When Ti4IrZn3 (P4/mmm) is calculated with PET-OMat-S (machine-learned potential), the volume is 15.4 Å³/atom. When Zr4RuPd (#123) is calculated with HSE, the volume is 19.4 Å³/atom. When In4PN2Sb (#6) is calculated with HSE, the volume is 21.5 Å³/atom. When Y3PdAl5 (#189) is calculated with r²SCAN, the volume is 20.6 Å³/atom. When CsPS3 (#71) is calculated with r²SCAN, the volume is 31.5 Å³/atom. When ordered Hg0.5Zn0.5Te (#122) (at 3 gigapascals) is calculated with r²SCAN, the volume is 30.0 Å³/atom. We ran LDA on Tl3VSe4 (#217) and found that its volume is 27.1 Å³/atom. We ran r²SCAN on Ni2Ag3 (#166) and found that its volume is 14.6 Å³/atom. We ran PET-MAD-S 1.6+D3(BJ) (machine-learned potential) on Sr2Ag2PAs (#187) (at 1 gigapascals) and found that its volume is 23.1 Å³/atom. When NiPtCu8 (#10) is calculated with AM05, the volume is 11.7 Å³/atom. We ran SevenNet-l3i5 (machine-learned potential) on LaY2Rh3C6 (C2) and found that its volume is 14.1 Å³/atom. We ran r²SCAN on CsTcF6 (#225) and found that its volume is 29.1 Å³/atom.